{"formula": "LaSnSbO6", "sg": "R3", "xc": "a calculation of effective masses (r²SCAN on HSE06's structure, without spin-orbit coupling)", "mean hole effective mass mh* [m_e]": 2.17, "conduction-band density of states effective mass [m_e]": 0.43, "lightest principal electron mass [m_e]": 0.36, "maximum directional electron effective mass [m_e]": 0.48, "energy separation to the next conduction band at the CBM [eV]": 2.92, "hole density-of-states effective mass [m_e]": 4.65}
{"formula": "AuBiAs6P8", "sg": "Pnma", "case": "temperature: 300", "xc": "Boltzmann equation in r²SCAN", "r2SCAN average phonon linewidth-to-frequency ratio at 300 K [%]": 4.1}
{"formula": "LiAlTiO4", "sg": "P4122", "xc": "r2SCAN", "volume per atom [Å^3/atom]": 9.7}
{"formula": "tetragonal LiTlSe", "sg": "P4/nmm, no. 129", "xc": "LDA", "ε(0)": 30.5}
{"formula": "tetragonal BaPd2H4", "sg": "I4/mmm, no. 139", "xc": "PBEsol", "calculated density [g/cc]": 7.41, "D(EF) [per eV per atom]": 0.19}
{"formula": "RhB", "sg": "P63/mmc", "xc": "r²SCAN, from the optical spectrum", "Drude plasma frequency [eV]": 4.82}
{"formula": "monoclinic CaMn2AsP", "sg": "P21/m, no. 11", "xc": "r²SCAN+rVV10", "calculated density [g/cc]": 4.20, "signed distance to the hull of all other phases (positive above) [meV per atom]": 3, "cohesive energy per atom [eV atom⁻¹]": 4.09}
{"formula": "monoclinic ZnSe6", "sg": "C2, no. 5", "case": "gap: HSE06, wavelength: 589, thickness: 500", "xc": "r²SCAN+rVV10 with independent particles and HSE06's gap, where absorption reaches 1 per μm", "remark": "by direct transitions alone, 0.10 eV above the indirect gap", "absorption onset (α = 1 μm⁻¹) [eV]": 1.96}
{"formula": "rhombohedral CaLuTe2", "sg": "R-3m, no. 166", "xc": "r²SCAN+rVV10", "calculated density [g/cc]": 6.74, "signed distance to the hull of all other phases (positive above) [meV per atom]": 32, "cohesive energy per atom [eV atom⁻¹]": 4.55, "D(EF) [per eV per atom]": 0.39}
{"formula": "orthorhombic Ca2TiO4", "sg": "Pmc21, no. 26", "xc": "r2SCAN", "remark": "without LO-TO splitting", "ω_max(Γ) [cm⁻¹]": 821}
{"formula": "Sc2OsPt", "sg": "Fm-3m", "xc": "r2SCAN", "calculated density [g/cc]": 11.70, "signed distance to the hull of all other phases (positive above) [meV per atom]": 44, "cohesive energy per atom [eV atom⁻¹]": 6.38, "D(EF) [per eV per atom]": 0.21}
{"formula": "YPd2Si2", "sg": "I4/mmm", "xc": "phonons alone in r²SCAN, at 300 K", "r2SCAN electron mean free path at 300 K [nm]": 8.5}
{"formula": "triclinic Mg2ZnTeO6", "sg": "P1, no. 1", "xc": "r2SCAN", "electron effective mass [m_e]": 0.38}
{"formula": "orthorhombic TbBS3", "sg": "Pna21, no. 33", "xc": "r2SCAN", "remark": "4f levels left out", "computed energy gap [eV]": 2.68}
{"formula": "tetragonal LiPd2CuH", "sg": "P4/mmm, no. 123", "xc": "phonons alone in r²SCAN, at 300 K", "r2SCAN electron mean free path at 300 K [nm]": 18.7}
{"formula": "rhombohedral Ba2LaSbO6", "sg": "R-3, no. 148", "case": "temperature: 300", "xc": "Boltzmann equation in PET-MAD, on a structure that the potential relaxed and DFT didn't", "wave-like tunneling fraction of κL at 300 K from the Boltzmann transport equation with a machine learning potential [%]": 27, "four-phonon scattering rate normalized to the total rate for heat-carrying phonons at 300 K (BTE with MLP force constants) [%]": 22, "MFP below which phonons contribute 50% of κ_lat at 300 K (ML potential, BTE) [nm]": 1.8}